{"compound": "InGaAs2", "system": "recoiling Ga atom, CuAu-ordered zinc blende structure, bonded to 4 As, 144-atom cell at 0 K, kicked along [0.79 -1 -0.08], 30° from pointing at a bonded neighbour, on a line that passes 0.6 Å from the Ga atom 4.1 Å ahead, one trajectory after a recoil of 13.1 eV", "method": "r²SCAN molecular dynamics", "potential energy increase ΔU with respect to the ideal lattice after 59.08 fs [eV]": 5.72, "potential energy increase ΔU with respect to the ideal lattice after 89.02 fs [eV]": 8.44, "potential energy increase ΔU with respect to the ideal lattice after 128.94 fs [eV]": 9.79, "potential energy increase ΔU with respect to the ideal lattice after 196.44 fs [eV]": 9.63, "potential energy increase ΔU with respect to the ideal lattice after 293.42 fs [eV]": 8.39, "potential energy increase ΔU with respect to the ideal lattice after 435.81 fs [eV]": 8.77}
{"compound": "InGaZnO4", "system": "O knock-on, layered, Ga/Zn ordering, b < a < c, PKA with 3 In and 1 Zn nearest neighbours, 182 atoms at 0 K, fired roughly 3° away from [-100], 30° from the closest bond, track passing 1.1 Å from the In atom 1.9 Å ahead, one simulation of a 17.2 eV kick", "method": "r²SCAN molecular dynamics", "remark": "may be off, as a trajectory didn't conserve energy well; may depend on the k-points and the cell's size", "potential energy increase ΔU with respect to the ideal lattice after 3.12 fs [eV]": 1.60, "potential energy increase ΔU with respect to the ideal lattice after 3.91 fs [eV]": 2.69, "potential energy increase ΔU with respect to the ideal lattice after 5.5 fs [eV]": 5.77, "potential energy increase ΔU with respect to the ideal lattice after 9.03 fs [eV]": 8.90, "potential energy increase ΔU with respect to the ideal lattice after 12.33 fs [eV]": 5.82, "potential energy increase ΔU with respect to the ideal lattice after 18.9 fs [eV]": 8.18}
{"compound": "AlAs", "space_group": "F-43m", "system": "Al knock-on, PKA coordinated by 4 As, 144-atom supercell, 0 K, recoil about 3° off [110] and 38° from the direction to a bonded neighbor, impact parameter 0.2 Å with the Al atom 4.0 Å ahead, single trajectory, PKA energy 11.9 eV", "method": "r²SCAN molecular dynamics", "potential energy increase ΔU with respect to the ideal lattice after 3.67 fs [eV]": 0.57, "potential energy increase ΔU with respect to the ideal lattice after 4.92 fs [eV]": 1.01, "potential energy increase ΔU with respect to the ideal lattice after 7.51 fs [eV]": 2.26, "potential energy increase ΔU with respect to the ideal lattice after 11.77 fs [eV]": 4.32, "potential energy increase ΔU with respect to the ideal lattice after 16.6 fs [eV]": 4.40, "potential energy increase ΔU with respect to the ideal lattice after 24.85 fs [eV]": 3.70}
{"compound": "Sb2Te3", "system": "recoiling Te atom, tetradymite structure, bonded to 3 Sb, 140-atom cell at 0 K, at r2SCAN+rVV10's lattice, kicked along [-0.48 1 -0.52 -0.01], 46° from pointing at a bonded neighbour, on a line that passes 0.2 Å from the Te atom 4.3 Å ahead, one trajectory after a recoil of 14.3 eV", "method": "r²SCAN molecular dynamics", "potential energy increase ΔU with respect to the ideal lattice after 884.17 fs [eV]": 6.34}
{"compound": "WSe2", "system": "W knock-on, 2H polytype, 6-fold Se-coordinated, 150-atom supercell at 0 K, r2SCAN+rVV10 lattice constants, recoil along [-0.32 1 -0.68 -0.47], 16° from the nearest bond direction, impact parameter 0.7 Å to the Se atom 2.4 Å ahead, single trajectory at a 29.7 eV recoil", "method": "HSE06 on r²SCAN geometries", "remark": "not checked against measurements", "excess potential energy ΔE_pot over the pristine lattice at the trajectory's highest-energy snapshot [eV]": 23.71}
{"compound": "WS2", "system": "W knock-on, 2H polytype, 6 S bonds, 150-atom cell, 0 K, lattice relaxed with r2SCAN+rVV10, recoil direction [-1 0.52 0.48 0.11], 36° from a bond, straight path passing 0.9 Å from the W atom 3.0 Å ahead, single trajectory, initial kinetic energy 35.7 eV", "method": "r²SCAN molecular dynamics", "potential energy increase ΔU with respect to the ideal lattice after 1056.52 fs [eV]": 16.70}
{"compound": "GaN", "space_group": "P6_3mc", "system": "Ga knock-on, wurtzite, PKA coordinated by 4 N, 192-atom box at 0 K, initial velocity along [0.78 0.11 -0.89 -1], 52° from the closest bond, line of flight 1.1 Å from the Ga atom 4.4 Å in front, single 29.7 eV event", "method": "RPBE on r²SCAN geometries", "remark": "not checked against measurements", "excess potential energy ΔE_pot over the pristine lattice at the trajectory's highest-energy snapshot [eV]": 22.16}
{"compound": "GaP", "space_group": "F-43m", "system": "P knock-on, primary knock-on atom with 4 bonds to Ga, given 17.2 eV of kinetic energy along [0.17 -1 0.01], 48° from head-on with a bonded neighbor, aimed 1.6 Å wide of the Ga atom 4.2 Å ahead, one 144-atom simulation at 0 K", "method": "r²SCAN molecular dynamics", "potential energy increase ΔU with respect to the ideal lattice after 4.38 fs [eV]": 1.27, "potential energy increase ΔU with respect to the ideal lattice after 5.51 fs [eV]": 1.93, "potential energy increase ΔU with respect to the ideal lattice after 7.85 fs [eV]": 3.50, "potential energy increase ΔU with respect to the ideal lattice after 11.63 fs [eV]": 5.70, "potential energy increase ΔU with respect to the ideal lattice after 17.23 fs [eV]": 6.84, "potential energy increase ΔU with respect to the ideal lattice after 26.35 fs [eV]": 7.55}
{"compound": "MoS2", "system": "S knock-on, 2H, bonded to 3 Mo, 150-atom periodic cell, 0 K, lattice optimised with r2SCAN+rVV10, PKA direction about 3° off the backward extension of a bond, 98° from the closest bond, 133° off the c axis, path 0.2 Å from the S atom lying 4.8 Å ahead, E_R = 9.09 eV (single run)", "method": "r2SCAN meta-GGA", "remark": "not checked against measurements", "excess potential energy ΔE_pot over the pristine lattice at the trajectory's highest-energy snapshot [eV]": 8.50}
{"compound": "BN", "system": "recoiling B atom, hexagonal BN structure, bonded to 3 N, 192-atom cell at 0 K, at r2SCAN+rVV10's lattice, kicked along [-0.54 -0.46 1 0.4], 43° from pointing at a bonded neighbour, on a line that passes 0.8 Å from the B atom 5.0 Å ahead, one trajectory after a recoil of 32.6 eV", "method": "r²SCAN molecular dynamics", "potential energy increase ΔU with respect to the ideal lattice after 23.41 fs [eV]": 23.07, "potential energy increase ΔU with respect to the ideal lattice after 34.01 fs [eV]": 24.89, "potential energy increase ΔU with respect to the ideal lattice after 50.78 fs [eV]": 26.34, "potential energy increase ΔU with respect to the ideal lattice after 75.96 fs [eV]": 23.92, "potential energy increase ΔU with respect to the ideal lattice after 113.91 fs [eV]": 23.03, "potential energy increase ΔU with respect to the ideal lattice after 172 fs [eV]": 21.24}
{"compound": "AlF3", "system": "recoiling Al atom, α-AlF3 structure, bonded to 6 F, 176-atom cell at 0 K, kicked along [1 -0.14 -0.86 -0.18], 22° from pointing at a bonded neighbour, on a line that passes 0.5 Å from the F atom 4.1 Å ahead, one trajectory after a recoil of 56.3 eV", "method": "HSE06 on r²SCAN geometries", "remark": "not checked against measurements", "excess potential energy ΔE_pot over the pristine lattice at the trajectory's highest-energy snapshot [eV]": 36.97}
{"compound": "SiC", "space_group": "P63mc", "system": "recoiling C atom, 4H polytype, on one of the polytype's inequivalent sites, bonded to 4 Si, 192-atom cell at 0 K, kicked about 3° off [000-1], 3° from pointing at a bonded neighbour, on a line that passes 0.1 Å from the Si atom 1.9 Å ahead, one trajectory after a recoil of 97.2 eV", "method": "r²SCAN molecular dynamics", "potential energy increase ΔU with respect to the ideal lattice after 271.62 fs [eV]": 42.65, "potential energy increase ΔU with respect to the ideal lattice after 404.99 fs [eV]": 33.24}